Calculated properties

Q: What does r²SCAN+rVV10 shifted to the HSE06 gap give for La7FeBr12 (R-3, #148)?
A: The refractive index at long wavelengths is 2.79, the electronic permittivity is 7.78, the refractive index at 589 nm is 2.88, the birefringence at long wavelengths is 0.852, the birefringence at 589 nm is 0.361 and the onset of direct absorption at 1 per μm is 0.66 eV.

Task: estimate the r²SCAN+rVV10 result for Na2InGaBr4 (P2/m, #10).
Answer: energy above hull 90 meV/atom, cohesive energy 2.90 eV/atom and density 3.91 g/cm³

Q: What does r²SCAN shifted to the HSE06 gap give for RbPuNbO6 (C2)?
A: The onset of direct absorption at 1 per μm is 3.31 eV, the calculated onset above band gap is 0.05 eV, the onset of direct absorption at 10 per μm is 4.30 eV, the direct absorption at 589 nm is 0.00 per μm and the efficiency of an ideal solar cell 0.5 μm thick by direct absorption is 1.6 %.

Q: What does r²SCAN give for Na2Al2Se3 (C2/m)?
A: The nearest neighbours (Al–Se) is 2.44 Å and the nearest neighbours (Na–Se) is 2.97 Å.

Q: What does r²SCAN give for RhPd6Ag (P4/mmm, #123)?
A: The energy of formation is 0.02 eV/atom.

Q: What does r²SCAN shifted to the HSE06 gap give for Ca3ThZr2N6 (C2/m, #12)?
A: The calculated onset above band gap is 0.14 eV, the onset of direct absorption at 10 per μm is 2.30 eV, the direct absorption at 589 nm is 5.5 per μm and the efficiency of an ideal solar cell 0.5 μm thick by direct absorption is 21.8 %.

Q: What does r²SCAN+U give for monoclinic double perovskite Sr2CoWO6?
A: The sizes of spin moments (with spin-orbit coupling, Co) is 2.62 μB.

Task: estimate the r²SCAN result for CaW2Al4 (I4/mmm, #139).
Answer: mean Bader charge (Ca) 1.28 e, mean Bader charge (W) -1.53 e and mean Bader charge (Al) 0.45 e

Q: What does r²SCAN give for Y2V2Si2C (C2/m, #12)?
A: The elastic constant (C46) is 8.3 GPa.

Task: estimate the r²SCAN result for CsK2Au3 (P4/mmm, #123).
Answer: distance to the next valence band 1.27 eV

Q: What does r²SCAN give for BaSrCa2Ni (P4/mmm, #123)?
A: The colour CIELAB (L*) is 75, the colour CIELAB (a*) is 2, the colour CIELAB (b*) is -5 and the colour CIELAB (C*) is 5.

Task: estimate the r²SCAN result for ScNi4In (F-43m, #216).
Answer: elastic constant (C11) 238 GPa, elastic constant (C12) 127 GPa and elastic constant (C44) 83.2 GPa

Task: estimate the r²SCAN+rVV10 result for BiInTeS2 (P21/m, #11).
Answer: electrons per atom (filled shells, Bi 6s) 2.0, band centre from the valence band top (filled shells, Bi 6s) -10.20 eV, electrons per atom (filled shells, Bi 6p) 2.3, electrons per atom (filled shells, In 5s) 1.0, band centre from the valence band top (filled shells, In 5s) -5.99 eV and electrons per atom (filled shells, In 5p) 1.6

Task: estimate the r²SCAN result for Sc5RuIr4 (P4/mmm).
Answer: volume 16.5 Å³/atom

Q: What does r²SCAN give for Ta3B4 (Immm, #71)?
A: The reflectance (450 nm) is 49 %, the reflectance (550 nm) is 50 %, the reflectance (633 nm) is 56 % and the reflectance (650 nm) is 57 %.

Task: estimate the r²SCAN result for LaNi2Rh (R-3m, #166).
Answer: resistivity times mean free path along worst axis 22.9 ×10⁻¹⁶ Ω m² and spin polarisation of current 8 %

Task: estimate the r²SCAN result for Ag5Al4 (I4/mmm, #139).
Answer: energy of formation 0.01 eV/atom

Q: What does r²SCAN+U give for Mg30ZnCoO32 (P4/mmm, #123)?
A: The nearest neighbours (Mg–O) is 2.08 Å, the nearest neighbours (Zn–O) is 2.10 Å and the nearest neighbours (Co–O) is 2.11 Å.

Task: estimate the r²SCAN result for Sc2ZrIr3 (Cmmm, #65).
Answer: interband ε2 (3 eV) 13 and interband ε2 (5 eV) 16

Q: What does GW (G0W0 from r²SCAN) give for SrGe(BO3)2 (R-3, #148)?
A: The calculated least direct gap is 8.09 eV, the quasiparticle weight at valence top is 0.80, the quasiparticle weight at conduction bottom is 0.85, the calculated band gap with spin-orbit coupling is 7.77 eV and the calculated least direct gap with spin-orbit coupling is 8.08 eV.

Task: estimate the r²SCAN result for YCu6In6 (Immm, #71).
Answer: electrons per atom (filled shells, Y 4d) 2.4, band centre from the Fermi level (filled shells, Y 4d) -2.32 eV, electrons per atom (filled shells, Cu 3d) 9.7, band centre from the Fermi level (filled shells, Cu 3d) -3.30 eV, electrons per atom (filled shells, In 5s) 1.2 and band centre from the Fermi level (filled shells, In 5s) -5.98 eV

Q: What does r²SCAN+rVV10 give for SrCa2Br6 (C2/m, #12)?
A: The electrons per atom (filled shells, Br 4p) is 5.7 and the band centre from the valence band top (filled shells, Br 4p) is -1.28 eV.

Q: What does r²SCAN+rVV10 give for HfSe4Br2Cl4 (P-1, #2)?
A: The mean Bader charge (Hf) is 2.44 e, the mean Bader charge (Se) is 0.31 e, the mean Bader charge (Br) is -0.55 e and the mean Bader charge (Cl) is -0.65 e.

Q: What does r²SCAN+rVV10 give for FrGeH3 (Pmn21, #31)?
A: The hole mass (along c) is 0.33 m_e, the hole mass (along b) is 0.57 m_e and the hole mass (along a) is 0.77 m_e.

Q: What does r²SCAN + spin-orbit coupling give for Ca3Cd3PdO8 (R-3m, #166)?
A: The valence spin splitting is 0.00 meV, the valence spin splitting coefficient α is 0.00 eV Å, the conduction spin splitting is 0.00 meV and the conduction spin splitting coefficient α is 0.00 eV Å.

Q: What does r²SCAN give for Rh4PtGa5 (P4/mmm, #123)?
A: The absorption of a small sphere in water (400 to 700 nm) is 17 μm²/μm³ and the absorption of a small sphere in water (700 to 1350 nm) is 6.3 μm²/μm³.

Task: estimate the HSE06 result for C10H14CrN2NaO8 (C2/c).
Answer: calculated least direct gap 5.51 eV

Q: What does r²SCAN give for MgSc2Zr3N6 (C2/m, #12)?
A: The elastic constant (C11) is 428 GPa, the elastic constant (C12) is 113 GPa, the elastic constant (C13) is 120 GPa, the elastic constant (C22) is 462 GPa, the elastic constant (C23) is 108 GPa and the elastic constant (C33) is 436 GPa.

Q: What does r²SCAN give for Pt6AuB3 (P1, #1)?
A: The states at Fermi level with spin-orbit coupling is 0.36 per eV per atom.

Q: What does r²SCAN give for La3PdAu2Hg2In (Amm2, #38)?
A: The electrons per atom (filled shells, In 5p) is 2.2 and the band centre from the Fermi level (filled shells, In 5p) is -2.27 eV.

Task: estimate the r²SCAN result for Ag3GaAl (Cmcm, #63).
Answer: reflectance (450 nm) 71 %, reflectance (550 nm) 72 %, reflectance (633 nm) 75 % and reflectance (650 nm) 75 %

Task: estimate the r²SCAN result for YPt2Zn4 (P42/mnm).
Answer: permittivity at 633 nm (ε1) -9.7 and permittivity at 633 nm (ε2) 18